A neutral interstitial B atom in ScPd₁₄Zn (space group P4/mmm, no. 123) (relative to the pure elements, supercell of 32 atoms) was studied in optB88-vdW (remark: doubtful: it includes the strain energy of another functional's geometry), where its energy of formation equals -0.62 eV.
SrPbAl₂O₆ (space group Fm3̄m, no. 225) was studied in rSCAN, where its cell volume per atom equals 10.7 Å³/atom.
Hf₂TiSe₄Te₂ (space group Cm, no. 8) was studied in r2SCAN+D3(BJ), where its a equals 19.53 angstrom, its b lattice parameter equals 3.751 angstrom, its unit cell dimension c equals 6.434 angstrom, its D_calc equals 6.876 g cm⁻³, its mean nearest-neighbour distance equals 2.654 angstrom and its β angle of the conventional unit cell equals 90.24 °.
NaInSe₂(112̄0) (space group R3̄m, no. 166) (6.0 Å thick layer) was studied in r2SCAN, where its mean nearest-neighbour distance equals 2.692 angstrom, its slab thickness d between the centres of the outermost atoms equals 4.284 angstrom and its smallest interatomic separation equals 2.532 angstrom.
Within HSE06, a (111) film of Mg₃Ga (roughly 12 Å in thickness, outermost Ga sites occupied by Sn) is found to have a calculated electronic band gap of 0.00 eV.
Within HSE06, NpOSe (space group P4/nmm, no. 129) (remark: doubtful) is found to have a calculated electronic band gap of 0.00 eV.
Within r2SCAN, Sn₄PtS₃Se₇ (space group Cm, no. 8) (remark: doubtful: differences from other cells or methods may come from unequal k-meshes, smearings or other settings) is found to have a hole eff. mass (directional harmonic avg.) of 0.659 m0.
MnCr₂Se₄ (space group P1̄, no. 2) was studied in PBEsol, where its calculated energy separation between the highest filled and lowest empty states equals 0.079 eV.
Within PBEsol, an Y-for-Ti substitution in cubic titanium disulphide (1/16 substitution) is found to have an a of 9.718 angstrom, an average bond length at the dopant site (6 nearest neighbors) of 2.659 angstrom and a relative change in volume per atom of 3.094 %.
Within PBEsol, a S-for-Cl substitution (4-fold site) in potassium trichlorocadmate (KCdCl₃) (space group Imma, no. 74) (1/18 substitution) is found to have a substitution energy E_sub of 2.77 eV.
Within LDA, BeHg3S4 (space group Cm) is found to have a calculated energy separation between the highest filled and lowest empty states of 0.044 eV.
A neutral missing As atom (site 2 of 2) in HfAs (space group R3m, no. 160) (simulation box of 28 atoms) was studied in WC, where its DOS near E_F (about ±0.4 eV) equals 0.375 states/eV per atom.
A (10-10) film of MgPd₃Cu₂ (~7 Å thick ({211} of the parent cubic lattice)) was studied in PBEsol, where its workfunction equals 4.79 eV.
The (110) surface of Sc3Zr (space group P4/mmm) (6.8 Å film) was studied in r2SCAN+SOC, where its DOS near E_F (about ±0.2 eV) equals 2.067 states/eV per atom.
Within PET-OMAD-S (machine-learned potential), a neutral missing Ga atom (site 2 of 6) in Ga₆PAs₂Sb₃ (space group P1, no. 1) (relative to the pure elements, supercell of 24 atoms) is found to have an energy of formation of 1.88 eV.
Within PBEsol, Pb substituting for Ga (site 2 of 3) in Mg2NiGa8 (space group Cmmm) (1 in 24) is found to have a DOS near E_F (about ±0.4 eV) of 0.377 states/eV per atom.
Mg₃CuAl₃Ge₂(101̄0) (space group P6̄2m, no. 189) (11.6 Å thick layer) was studied in r2SCAN, where its surface formation energy equals 0.84 J/m2.
Within LDA, K₂PdS₂(010) (space group Cmc2₁, no. 36) (5.7 Å thick layer) is found to have a VBM depth below vacuum of 2.92 eV.
Within HSE12s, Fe3Pt6Mn2Ni (space group C2/m) (remark: not the ground state) is found to have a calculated electronic band gap of 0.00 eV.
Within HSE06, ScNi(110) (space group Pm3̄m, no. 221) (8.8 Å thick layer) is found to have a workfunction of 3.48 eV.
The (110) surface of LiPdH (space group P4/mmm) (21.4 Å film) was studied in r2SCAN, where its surface formation energy equals 0.96 J/m2.
Within PBEsol, a neutral missing Al atom in Zr₅Al₂Sb (space group Fmmm, no. 69) (relative to the pure elements, supercell of 32 atoms) is found to have an energy of formation of 2.50 eV.
Within HSE06, S substituting for Se in Pd5ZnSe (space group P4/mmm) (1 in 4) is found to have a substitution energy E_sub of 0.14 eV.
Within vdW-DF3-opt1, Mg₄ZnS₃Se₂ (space group Cm, no. 8) is found to have a calculated electronic band gap of 2.41 eV.
Within LDA, NaHgSe(010) (space group C2/m, no. 12) (8.0 Å thick layer) (remark: doubtful: it includes the strain energy of another functional's geometry) is found to have a surface formation energy of 0.29 J/m2.
BaAgSn(100) (space group P4/nmm, no. 129) (9.7 Å thick layer) was studied in BEEF-vdW (remark: doubtful: it includes the strain energy of another functional's geometry), where its surface formation energy equals 0.55 J/m2.
Hf₃Zr₃CN₃ (space group P1, no. 1) was studied in r2SCAN+SOC, where its DOS near E_F (about ±0.4 eV) equals 0.511 states/eV per atom.
Within r2SCAN, TaRh(101) (space group P4/mmm, no. 123) (9.1 Å thick layer) (remark: doubtful: the cells may differ in a second way, such as a distortion that only some of them made, so their differences needn't come from the stated change) is found to have a slab thickness d between the centres of the outermost atoms of 6.754 angstrom and a smallest interatomic separation of 2.661 angstrom.
AgZnInTe₃ (space group Cm, no. 8) was studied in PET-OMat-S (machine-learned potential), where its lowest Γ-point phonon frequency excluding acoustic modes (imaginary reported as negative) equals 29.54 1/cm.
Within BEEF-vdW, a Cu-for-Pd substitution in YPdZnGe₂ (space group I4̄m2, no. 119) (1/5 substitution) is found to have a DOS near E_F (about ±0.4 eV) of 0.236 states/eV per atom.
A neutral S antisite on the Pt site (site 2 of 3) in SnPt₃S₄Se₄ (space group P3m1, no. 156) (simulation box of 48 atoms) was studied in OFR2, where its calculated energy separation between the highest filled and lowest empty states equals 0.115 eV.
Within r2SCAN, the (110) surface of Ti5Ru4Al (space group P4/mmm) (6.5 Å film) is found to have a mean nearest-neighbour distance of 2.585 angstrom, a slab thickness d between the centres of the outermost atoms of 4.543 angstrom and a smallest interatomic separation of 2.489 angstrom.